DFT results

Q: What does transition-state theory on r2SCAN+rVV10 give for the reaction O-H* + HfCp(NMe2)3 → O-Hf(C5H5)(NMe2)2* + HNMe2 (HfCp(NMe2)3 = (cyclopentadienyl)tris(dimethylamido)hafnium) at a full inhibitor layer of pivalic acid (bound by tBuCOOH + OH* → C5H9O2* + H2O; 2.8 per nm²) on amorphous SiO2 surface with an OH density of 4.1 nm⁻² (1.45 nm² cell, gas at 10 Pa) (remark: not checked against measurements; a spectator ligand has slipped on or left its metal; one patch of a glass that a learned potential made; the slab has a lower form; with estimated vibrations)?
A: The log10 of the net rate per site in s⁻¹ at 150 °C, ignoring competing reactions is -13.7, the log10 of the net rate per site in s⁻¹ at 250 °C, ignoring competing reactions is -12.3 and the log10 of the net rate per site in s⁻¹ at 350 °C, ignoring competing reactions is -11.3.

Q: What does PBE0-D3(BJ) give for the gas-phase reaction Hf(NHEt)(NMe2)3 → Hf(NH2)(NMe2)3 + C2H4 (remark: not checked against measurements)?
A: The ΔH(298 K) of reaction is 80.7 kJ mol⁻¹ and the reaction entropy at 298 K and 1 bar is 168 J/(mol K).